[rev-vdW-DF2//r²SCAN+rVV10] bare Cu(111) slab, HfCl4 adsorbed on a full inhibitor layer of benzotriazole (bound by benzotriazole → C6H4N3* + ½ H2; 4.7 per nm²), simulation cell cross-section 1.48 nm² (remark: not checked against measurements): molecular adsorption energy, E(surface + molecule) − E(surface) − E(molecule) = -0.28 eV
[rev-vdW-DF2//r²SCAN+rVV10] Cl-covered Ge(100) at 4.7 Cl atoms/nm², starting from the clean p(2×2) buckled-dimer surface, removal of one surface atom as GeCl4(g), 1.28 nm^2 surface supercell (remark: not checked against measurements; an upper bound): minimum removal energy over the sites sampled, any ligands coming from the surface = 4.06 eV
[PW6B95-D3(BJ)//ωB97X-D3(BJ)] the reactant complex of the gas-phase silylation Al(CH3)2Cl + SiH2Cl2 → Al(SiHCl2)(CH3)Cl + CH4, singlet (remark: not checked against measurements): ΔH(298 K) relative to separated reactants = -33.8 kJ mol⁻¹
[RPBE//rev-vdW-DF2] surface reaction C6H6(ads) → cyclo[CCHCHCHCHCH](ads) + H(ads) on Mo(321) (remark: not checked against measurements): reaction energy with each species adsorbed separately = -0.01 eV
[PBE0-D3(BJ)//ωB97X-D3(BJ)] the gas-phase dissociative ionization e⁻ + CF3CH=CHCF3 → CF3CHCCF3⁺ + H + 2 e⁻, parent molecule: (E)-1,1,1,4,4,4-hexafluoro-2-butene: thermochemical threshold at 0 K = 14.52 eV
[HSE06-D3(BJ) on r²SCAN+rVV10 geometries] one Xe atom on unsupported monolayer graphene containing a six-atom ring vacancy with substitutional O at its 6 edge sites (remark: r2SCAN+rVV10 missed its lab check on the few such cases measured): adsorption energy at the physisorption minimum (negative for binding) = -0.209 eV
[ωB97M-V//ωB97X-D3(BJ)] gas-phase dissociation ZnH(NEtMe) → Zn(NEtMe) + H (remark: not checked against measurements): ΔE_diss(0 K) = 3.54 eV
[r2SCAN] amorphous indium gallium zinc oxide with an atomic ratio of In:Ga:Zn = 2:1:1, O atom (bonded to 2 In and 1 Ga; 2.98 Å from the defect) at an O vacancy holding one H (charge -1; as H on metal; the missing O was bonded to 3 In and 1 Zn; nearest metals Zn at 1.8 Å, In at 2.2 Å, In at 2.7 Å, In at 2.8 Å and In at 3.4 Å) (remark: not checked against measurements; a learned potential made the glass; it may ionize in a larger cell; metals trap two of the electrons, and in HSE06 such forms are almost never as stable as charge +1; without the cell's charged background, about 0.2 eV higher per unit of positive charge; with the core hole its sign may differ): initial-state ΔBE(O 1s) vs. the O mean in the defect-free film = 0.08 eV, initial-state ΔBE(O 1s) vs. the same atom without the defect = 0.27 eV